First-principles data

OH-terminated amorphous SiO$_{2}$ (4.1 OH nm⁻²), HfCl4 adsorbed on a full inhibitor layer of dichlorodimethylsilane (bound by SiMe2Cl2 + H* → SiC2H6Cl* + HCl; 2.8 per nm²), 1.45 nm² periodic slab model by HSE06-D3(BJ)//r²SCAN+rVV10 (remark: not checked against measurements; one patch of a glass that a learned potential made; the slab has a lower form) -> non-dissociative adsorption energy (negative if bound) -0.62 eV